* Mo-Ru-Cu compound Mo2RuCu (P4mm): DFT (PBEsol) cell volume per atom 14.0 A^3/atom